* ThCu4Ag [F-43m]: r²SCAN net magnetization 0.00 μB/atom
* WMoO6 [P-6]: r2SCAN+rVV10 net magnetization 0.00 μB/atom
* YMg7 [P-43m]: r²SCAN net magnetization 0.00 μB/atom
* La₂OSn [C2/c]: HSEsol net magnetization 0.00 μB/atom
* NiO₄Sr₂ [Pnma]: r²SCAN net magnetization 0.00 μB/atom
* ordered Hg₀.₁₂₅Zn₀.₈₇₅Sb₂F₈ [C2/m]: rev-vdW-DF2 net magnetization 0.00 μB/atom
* O₄₇SeSi₁₆Ti₈ [P1]: r2SCANh net magnetization 0.00 μB/atom
* Ge₃Mn₅ [P6₃/mcm]: r²SCAN net magnetization 1.92 μB/atom [experimental value: saturation moment per atom = 1.56 μB (hexagonal Mn5Si3 (D8_8) type, earlier measurement)]
* ScSe₃ [P3̄1m]: rev-vdW-DF2 net magnetization 0.00 μB/atom
* B₇F₆₄GdSb₈ [Pm]: r2SCAN+rVV10 (remark: the magnetic order is undecided) net magnetization 0.09 μB/atom
* Ir₁₁La₄ [P3̄m1]: r2SCAN+rVV10 net magnetization 0.00 μB/atom
* Nd₆O₇Se₂ [P2/m]: r²SCAN (remark: 4f moments left out) net magnetization 0.00 μB/atom